Calculated properties

Within r2SCAN meta-GGA, RuCa3 (Pnma) is found to have an interband imaginary permittivity ε″ at 3 eV of 7.5 and an interband imaginary permittivity ε″ at 5 eV of 2.4.

Pd5Sc6Sb (Cmmm) was studied in r2SCAN meta-GGA, where its interband imaginary permittivity ε″ at 0.5 eV equals 103, its interband imaginary permittivity ε″ at 0.75 eV equals 39, its interband imaginary permittivity ε″ at 1 eV equals 23, its interband imaginary permittivity ε″ at 1.25 eV equals 14, its interband imaginary permittivity ε″ at 1.5 eV equals 10 and its interband imaginary permittivity ε″ at 2 eV equals 8.0.

Within r2SCAN meta-GGA, Rh4Fe3Mg (R-3m) is found to have an interband imaginary permittivity ε″ at 3 eV of 20 and an interband imaginary permittivity ε″ at 5 eV of 5.9.

Within r2SCAN meta-GGA, AlMn6Si (P4/mmm) is found to have an interband imaginary permittivity ε″ at 0.5 eV of 42, an interband imaginary permittivity ε″ at 0.75 eV of 40, an interband imaginary permittivity ε″ at 1 eV of 37, an interband imaginary permittivity ε″ at 1.25 eV of 29, an interband imaginary permittivity ε″ at 1.5 eV of 23 and an interband imaginary permittivity ε″ at 2 eV of 21.